First-principles data

HZO [Pc], H–La defect pair (H_i–La_Hf), spin-1/2 center of approximate C1 symmetry in the +1 charge state, polar o-phase, Hf and Zr ordered on alternate (001) planes
functional: r²SCAN on HSE06 geometries
remark: a lower, rearranged state exists
net spin on all the H atoms: 0.00 electrons
net spin on all the Hf atoms: -0.02 electrons
net spin on all the La atoms: 0.03 electrons
net spin on all the O atoms: 0.99 electrons
net spin on all the Zr atoms: -0.01 electrons